DFT results

r2SCAN+rVV10 run on CsAuSe [Cmcm, No. 63], Mössbauer signal from 197Au nuclei finished: nuclear quadrupole splitting of Au = -5.31 mm/s, zz component of the Au electric-field-gradient tensor in its principal axis system = -49.9 ×10²¹ V/m², EFG asymmetry (Au) = 0.13
r2SCAN with spin–orbit coupling run on La2YScS6 [P21/c], holes finished: peak thermoelectric power factor per relaxation time at 600 K for a thermopower magnitude of 100 μV/K or more = 14 ×10¹⁰ W/(m K² s)
r2SCAN run on HfRhAu [I4mm] finished: zz component of the Au electric-field-gradient tensor in its principal axis system = -25.8 ×10²¹ V/m², EFG asymmetry (Au) = 0.00, Au quadrupolar coupling constant CQ (absolute value) = 341 MHz, max. NQR freq. (Au) = 171 MHz
r2SCAN with spin–orbit coupling run on Sr2MnPd3Ge4 [P-4m2, No. 115] finished: orbital moment of Mn for c-axis magnetisation = 0.007 μB, mL(Mn) with spins along the a direction = 0.009 μB
r2SCAN with spin–orbit coupling run on Ba2MgBi2 [Cmc21, No. 36] (remark: The undoped crystal's own electrons and holes change the coefficient by 10 μV/K or more up to 10¹⁸ per cm³ at 600 K and up to 10¹⁹ at 900 K, and the second set's often at heavier doping and lower temperature too. Those values hang on the gap, and on giving electrons and holes the same relaxation time. r2SCAN usually makes a gap too narrow. HSE06 gives these bands a gap of 0.47 eV) finished: intrinsic Saa(300 K) = -43 μV/K
r2SCAN run on Ti2NbAu [P4/mmm, No. 123], Mössbauer signal from 197Au nuclei finished: nuclear quadrupole splitting of Au = -3.13 mm/s, zz component of the Au electric-field-gradient tensor in its principal axis system = -29.5 ×10²¹ V/m², EFG asymmetry (Au) = 0.00
r2SCAN with HSE06 band edges run on BaMg(CO3)2 [R-3c], Tb on Ba's site (remark: further charges may be stable) finished: zero-phonon transition energy for hole capture by the q = -1 defect = 4.70 eV, relaxation energy for hole capture in charge state -1 = 2.20 eV, mean phonon energy of the q → q + 1 hole-capture transition with q = -1 = 82 meV, classical NMP hole-capture barrier (initial charge state -1) = 0.70 eV, emission peak energy for radiative hole capture in charge state -1 = 2.49 eV, 300 K emission peak width (FWHM) for capture of a VBM hole by the -1 charge state = 1.04 eV
r2SCAN run on Ba2PdAu [P21/m, No. 11], Mössbauer signal from 197Au nuclei finished: nuclear quadrupole splitting of Au = 2.05 mm/s, zz component of the Au electric-field-gradient tensor in its principal axis system = 19.0 ×10²¹ V/m², EFG asymmetry (Au) = 0.33
r2SCAN with HSE06 band edges run on HfGeO4 [I41/a], Tb on Hf's site, in the growth that favours it most finished: formation energy E_f of the defect with charge 0 for a Fermi level at the top of the valence band = 1.93 eV, formation energy E_f of the defect with charge -1 for a Fermi level at the top of the valence band = 2.86 eV
r2SCAN run on Ba2NbO4 [P21/c, No. 14] finished: calculated band gap Eg = 0.87 eV
r2SCAN with spin–orbit coupling run on AgAuTeSe3 [P21/m], electrons (remark: The undoped crystal's own electrons and holes change the coefficient by 10 μV/K or more up to 10¹⁹ per cm³ at 300 K, up to 10²⁰ at 600 K and up to 10²⁰ at 900 K, and the second set's often at heavier doping and lower temperature too. Those values, of which some even have their sign reversed, hang on the overlap, and on giving electrons and holes the same relaxation time. r2SCAN can close a real gap. HSE06 gives these bands a gap of 0.28 eV) finished: (PF/τ)_max (300 K) = 10 ×10¹⁰ W/(m K² s), (PF/τ)_max (600 K) = 28 ×10¹⁰ W/(m K² s), (PF/τ)_max (900 K) = 44 ×10¹⁰ W/(m K² s)
r2SCAN run on La4IrIn2 [C2/m] finished: zz component of the Ir electric-field-gradient tensor in its principal axis system = 35.8 ×10²¹ V/m², EFG asymmetry (Ir) = 0.17, Ir quadrupolar coupling constant CQ (absolute value) = 707 MHz, max. NQR freq. (Ir) = 355 MHz
r2SCAN+rVV10 and r2SCAN run on Ag2TeSe2S [Cc, No. 9] finished: electron polaron effective mass = 0.46 m_0
r2SCAN+rVV10 run on BaAg2SnSe3S [P1, No. 1] finished: one-dimensional rms displacement of Ag atoms at 0 K = 0.055 Å, one-dimensional rms displacement of Ba atoms at 0 K = 0.044 Å, one-dimensional rms displacement of Sn atoms at 0 K = 0.040 Å, one-dimensional rms displacement of Se atoms at 0 K = 0.047 Å, one-dimensional rms displacement of S atoms at 0 K = 0.057 Å
r2SCAN+rVV10 run on CeGaBr [P-3m1] finished: average Bader volume of Ce = 22.7 Å^3, average Bader volume of Ga = 23.5 Å^3, average Bader volume of Br = 38.7 Å^3
r2SCAN with spin–orbit coupling run on MgCrRh2 [Fm-3m] finished: orbital moment of Cr for c-axis magnetisation = -0.003 μB, mL(Cr) with spins along the a direction = 0.001 μB